Within r²SCAN, Ni$_2$CuAl$_4$ (C2/m) is found to have a Debye temperature from elastic constants of 455.4 K.
Within HSEsol, CoAsS (Pmn2$_1$) (started as Pmn21) is found to have a computed direct gap E$_g$,dir of 1.714 eV.
Within GGA-PBEsol, KCN (R3m) (at 5 GPa) is found to have an average volume per atom of 15.8 Å3/atom.
Within OFR2, MnCoPtAl (F$\bar{4}$3m) is found to have an average DOS within approximately ±0.2 eV of the Fermi level of 0.209 states/eV per atom, a ⟨v$_F$⟩ of 7.644 10⁵ m/s, a spin polarisation in the vicinity of the Fermi level of 98.55 % and a largest atomic spin magnetic moment of 3.452 Bohr magnetons.